AlF₆In₂Li (Fm-3m) by DFT (r2SCAN) -> energy of formation -2.85 eV/atom
I₆K₄Mg (Im-3m) by r2SCAN+rVV10 -> largest Brillouin figure n⁷p²/ρv 299.3 10⁻⁹ m² s/kg, change of the mean refractive index with pressure 50.16 10⁻³ per GPa, largest stress-optic coefficient 6.66 per TPa, largest acousto-optic figure of merit for longitudinal sound 31.5 10⁻¹⁵ s³/kg
Se₂Si (Pna2₁) by hybrid DFT (HSE06) -> calculated band gap 3.06 eV; vs lab value: Se2Si (phase not stated): band gap = 2.4 eV
AgBaBiIn₂ (I4mm) by DFT (r2SCAN) -> density 7.50 g/cm³, energy above competing phases 35 meV/atom, cohesive energy 2.88 eV/atom, states at Fermi level 0.33 per eV per atom
AuNaTe (Pnma) by DFT (r2SCAN) -> electronic permittivity 6.42, lowest optical vibration at Γ 17 cm⁻¹, highest vibration at Γ, with the longitudinal shift 202 cm⁻¹
GaMgZn (Imm2) by DFT (PBEsol) -> volume 17.2 Å³/atom
B₃HgLiO₆ (P2₁/c) by hybrid DFT (HSE06) -> static permittivity 4.8
Ni₂PSn (Pnma) by DFT (r2SCAN) -> net moment 0.00 μB/atom
AlF₅Li₂ (C2/m) by DFT (r2SCAN) -> net moment 0.00 μB/atom
Br₆SbY (P312) by the Bethe-Salpeter equation (on r2SCAN's bands) -> binding energy of the lowest singlet exciton by the Bethe-Salpeter equation 0.577 eV, height of the first bright exciton above the lowest singlet 0.000 meV, total oscillator strength of the first bright exciton 5.73 per nm³, best-polarised oscillator strength of the first bright exciton 8.6 per nm³, height of the lowest singlet exciton above the lowest triplet 766.7 meV
CaGa₂ (P6₃/mmc) by DFT (r2SCAN) -> phonon-limited resistivity at 300 K along the best direction 25.83 μΩ cm, ratio of the highest to the lowest resistivity by direction 2.12, phonon-limited resistivity at 77 K by Ziman's formula in r2SCAN 4.86 μΩ cm, rise of the phonon-limited resistivity with temperature at 300 K in r2SCAN 0.36 % per K, Drude lifetime of the electrons at 300 K in r2SCAN 42.4 fs, plasma energy in r2SCAN 1.92 eV
As₂Cl₃PSi₃ (P31m) by hybrid DFT (HSE06) -> calculated band gap 2.85 eV
Mg₅Sb₂Si (R-3m) by r2SCAN+rVV10 -> hole mass in the heaviest direction 1.09 mₑ, holes' distance to the next band at their edge 0.25 eV, electrons' least distance to the next band, among the states near their edge 0.17 eV, holes' least distance to the next band, among the states near their edge 0.16 eV, complexity factor of the electrons 3.6
CuLi₂S₄Ta (P-42m) by r2SCAN with independent particles and HSE06's gap, where absorption reaches 1 per μm (remark: by direct transitions alone, 0.33 eV above the indirect gap) -> photon energy at which absorption reaches 1 per μm 3.68 eV
AsO₄Sb (P2₁/m) by G0W0 with spin-orbit coupling -> calculated band gap 5.63 eV
L12 Al₃Zr by r2SCAN, from the optical spectrum -> plasma energy of the free electrons 6.80 eV
Rb2VOF5 (I4mm) by DFT (r2SCAN) -> volume 17.2 Å³/atom
C₄HgN₄S₄Sr (I222) by DFT (r2SCAN) -> net moment 0.00 μB/atom
BaPdBi (P63/mmc) by PBEsol, harmonic -> lowest optical phonon at Γ (negative if imaginary) by PBEsol 42 cm⁻¹, highest phonon at Γ without the LO shift by PBEsol 163 cm⁻¹, lowest phonon among the waves that double the cell (negative if imaginary) by PBEsol 23 cm⁻¹, most imaginary phonon (negative, or 0 if there is none) by PBEsol 0 cm⁻¹, top of the phonon spectrum by PBEsol 163 cm⁻¹, mean phonon frequency by PBEsol 82 cm⁻¹
B₂C₄La (Cmmm) by DFT (PBEsol) -> mean linear thermal expansion at 300 K in the full quasi-harmonic approximation by PBEsol 4.1 10⁻⁶/K, share of the other modes' expansion at 300 K that stiffening modes cancel, by PBEsol 6 %
AcH₃ (P6₃/m) by DFT (LDA) -> depth of absorption at 30.4 nm by TDDFT 78.7 nm, depth of absorption at 58.4 nm by TDDFT 13.9 nm, reflectance at 30.4 nm by TDDFT 0.28 %, reflectance at 58.4 nm by TDDFT 2.9 %, depth of absorption at 30.4 nm over that at 58.4 nm 5.7
La2O2Te (I4/mmm) by r2SCAN+rVV10 -> hole mass in the heaviest direction 2.16 mₑ, holes' distance to the next band at their edge 1.07 eV, electrons' least distance to the next band, among the states near their edge 0.11 eV, holes' least distance to the next band, among the states near their edge 0.00 eV, distance from the electrons' edge to the other spin's 0.00 eV, distance from the holes' edge to the other spin's 0.00 eV
Br₂FSnTl (Imm2) by r2SCAN+rVV10 -> volume 27.4 Å³/atom
ISSb₂ (R-3m) by rev-vdW-DF2 -> density 5.37 g/cm³, energy above competing phases 61 meV/atom, states at Fermi level 0.02 per eV per atom
ordered Zr₀.₅Ti₀.₅O₂ (P2₁2₁2) by DFT (r2SCAN) -> net moment 0.00 μB/atom
CuLiPd (Cmmm) by DFT (r2SCAN) -> volume 12.8 Å³/atom
TeICl (P21/m) by r2SCAN+D4 -> calculated least direct gap 0.91 eV
Cd₃NaO₆Sb (R-3c), element: Sb by a learned potential, harmonic, on a structure that the potential relaxed and DFT didn't -> lowest optical phonon at Γ (negative if imaginary) by a learned potential -32 cm⁻¹, highest phonon at Γ without the LO shift by a learned potential 711 cm⁻¹, lowest phonon among the waves that double the cell (negative if imaginary) by a learned potential 28 cm⁻¹, most imaginary phonon (negative, or 0 if there is none) by a learned potential -32 cm⁻¹, top of the phonon spectrum by a learned potential 711 cm⁻¹
ordered Hg₀.₅Cd₀.₅S (Ibam) by r2SCAN+rVV10 -> lowest optical vibration at Γ 45 cm⁻¹, highest vibration at Γ, with the longitudinal shift 371 cm⁻¹
B₅Li₅O₁₆Si₃ (P-4) by hybrid DFT (HSE06) -> calculated least direct gap 8.16 eV
HgLiZn (Pnma) by DFT (r2SCAN) -> density 8.79 g/cm³, energy above competing phases 67 meV/atom, cohesive energy 1.37 eV/atom, states at Fermi level 0.29 per eV per atom
BKO₂ (R-3c) by r2SCAN, of the electrons alone, at long wavelengths -> refractive index 1.524, birefringence 0.103; vs lab value: refractive index = 1.45 (at 589 nm, least principal value)